Computed values

crystal	space group	case	theory	remark	result
orthorhombic platinum digermanide	Cmce	-	MACE-MPA-0 (machine-learned potential)	-	lowest optical-branch frequency at the BZ center (negative for an imaginary mode) 37.25 1/cm
PbGeCTe	-	sheet, +1% biaxial strain in its plane	LDA	doubtful	WF 3.70 eV